Simulation summary

CaZnO2 [Pnma], (001) surface, 5.3 Å film; r2SCAN; ionisation energy 5.87 eV
Hf2PtSe3Te3, S substituting for Se (site 2 of 3) in a sheet, 1 in 9; optB86b-vdW (remark: doubtful); ionisation energy 5.00 eV
LiGaPb2O6 [No. 162], (10-10) facet, 14.0 Å slab; r2SCAN; ionisation energy 6.59 eV
CsHgTlCl6 [No. 149], (11-20) facet, 3.4 Å slab; r2SCAN; ionisation energy 7.59 eV